When InGa3O6 [Cm] (+1.6% uniaxial strain along [001]) is calculated with DFT (PBE) (remark: doubtful: the differences between the cells may be largely numerical noise or rounding), the average electron effective mass is 0.20 mₑ.